First-principles data

formula	space group	system	theory	remark	result
orthorhombic HfZrN	Pmn2_1	-	PBE	-	DOS within ~0.4 eV of EF 0.468 states/eV per atom
Si7C2Ge5	R3m	As substituting for Ge (site 4 of 5), 1 in 15	PBE	doubtful: the cells may differ in a second way, such as a distortion that only some of them made, so their differences needn't come from the stated change	DOS within ~0.4 eV of EF 0.117 states/eV per atom
tetragonal YTiSi	P4/nmm	Al replacing Si, 25% Al	PBEsol	-	DOS within ~0.4 eV of EF 1.164 states/eV per atom
tetragonal Cu2S	I4_1/amd	Cl replacing S, under +0.75% of biaxial strain in the (001) plane, 1 in 8	PBEsol	-	DOS within ~0.4 eV of EF 0.137 states/eV per atom
hexagonal ordered Mg0.625Hg0.375	P6_3/mcm	neutral Hg vacancy, 32-atom cell	r²SCAN	-	DOS within ~0.4 eV of EF 0.300 states/eV per atom
hexagonal Hf5ZrN6	P-6m2	neutral N vacancy (site 2 of 3), 48-atom cell	r²SCAN	-	DOS within ~0.4 eV of EF 0.254 states/eV per atom
tetragonal BaCuZnAs2	I-4m2	-	PBE	-	DOS within ~0.4 eV of EF 0.401 states/eV per atom; Hill-averaged shear modulus GH 22.08 GPa; VRH-averaged elastic modulus E 58.08 GPa; elastic stiffness coefficient c11 105.7 GPa; elastic stiffness coefficient c12 21.07 GPa; elastic stiffness coefficient c13 44.35 GPa
trigonal ordered Bi2Te0.25Se0.75	P3m1	Sn replacing Bi (site 6 of 8), 1 in 32	LDA	-	DOS within ~0.4 eV of EF 0.462 states/eV per atom
cubic HfNi5	F-43m	-	PBEsol	doubtful	DOS within ~0.4 eV of EF 1.074 states/eV per atom
trigonal AlMo3C2N2	P-3m1	-	r²SCAN	-	DOS within ~0.4 eV of EF 0.203 states/eV per atom
monoclinic TaSnS2Se2	Pm	-	vdW-DF2	-	DOS within ~0.4 eV of EF 0.337 states/eV per atom
trigonal Nb3RuN4	P3m1	Sn replacing Nb (site 1 of 3), under -0.75% of biaxial strain in the (0001) plane, 16.7% Sn	r²SCAN	-	DOS within ~0.4 eV of EF 0.430 states/eV per atom
Hf4CN3	R-3m	-	PBE	-	DOS within ~0.4 eV of EF 0.258 states/eV per atom
orthorhombic CoNiAs2	Pmma	-	PBEsol	-	DOS within ~0.4 eV of EF 0.633 states/eV per atom
monoclinic PdNiTe2Se2	P2/m	In replacing Pd, 1 in 4	PBE	-	DOS within ~0.4 eV of EF 0.516 states/eV per atom
MnP-type PdGe(010)	Pnma	7.1 Å film	PBE	-	DOS within ~0.4 eV of EF 0.420 states/eV per atom
orthorhombic ordered Sn0.25Ge0.75	Fmm2	neutral Ge vacancy (next to 3 Ge and 1 Sn), 32-atom cell	PBEsol	doubtful: a label or description may not fit the structure that was computed	DOS within ~0.4 eV of EF 0.224 states/eV per atom
GeSi7	R3	Bi substituting for Ge, 1 in 4	r²SCAN	-	DOS within ~0.4 eV of EF 0.157 states/eV per atom
CuPt-ordered In0.5Ga0.5Sb	-	-	PBEsol	-	DOS within ~0.4 eV of EF 0.045 states/eV per atom
monoclinic TiPtSe2Te2	Pm	neutral Ti self-interstitial, 24-atom cell	PBE+D3(BJ)	-	DOS within ~0.4 eV of EF 0.395 states/eV per atom
monoclinic KRbCu2Cl3Br3	Cm	-	PBEsol	-	DOS within ~0.4 eV of EF 0.512 states/eV per atom; spin polarisation near the Fermi level -12.89 %; largest atomic spin magnetic moment 0.372 μB
hexagonal WSiC2	P6_3mc	Ga replacing Si, 25% Ga	LDA	-	DOS within ~0.4 eV of EF 0.431 states/eV per atom
tetragonal Hf2Si	I4/mcm	neutral interstitial H atom, 24-atom cell	LDA	-	DOS within ~0.4 eV of EF 0.408 states/eV per atom
rhombohedral ordered Hf0.2Zr0.8N	R-3m	neutral Hf antisite on the Zr site (site 1 of 2), 30-atom cell	rev-vdW-DF2	-	DOS within ~0.4 eV of EF 0.320 states/eV per atom
tetragonal NaGe5	P-42_1m	-	r²SCAN	-	DOS within ~0.4 eV of EF 0.179 states/eV per atom
orthorhombic TaIrSi	Pnma	Ga replacing Si, 12.5% Ga	PBEsol	-	DOS within ~0.4 eV of EF 0.354 states/eV per atom
β-LiAl	Fd-3m	Ag substituting for Li, 1 in 16	PBE	-	DOS within ~0.4 eV of EF 0.182 states/eV per atom
hexagonal CaCuP	P6_3/mmc	Au replacing Cu, 1 in 8	PBEsol	doubtful: the average over energy may be far from the value at the Fermi level itself, and can even change the other way	DOS within ~0.4 eV of EF 0.219 states/eV per atom
WMo3N4	P-3m1	neutral N vacancy (next to 3 Mo and 3 W), 32-atom cell	PBEsol	-	DOS within ~0.4 eV of EF 0.419 states/eV per atom
tetragonal LiMnAs	P4/nmm	neutral interstitial C atom, 24-atom cell	RPBE	-	DOS within ~0.4 eV of EF 0.269 states/eV per atom; net spin magnetisation per cell 0.001 μB; largest atomic spin magnetic moment 3.504 μB
monoclinic MoSi3C4	Cm	Ga replacing Si (site 5 of 6), 1 in 12	r²SCAN	doubtful: the cell isn't fully relaxed	DOS within ~0.4 eV of EF 0.185 states/eV per atom
hexagonal TiW2CN2	P-6m2	-	PBEsol	-	DOS within ~0.4 eV of EF 0.239 states/eV per atom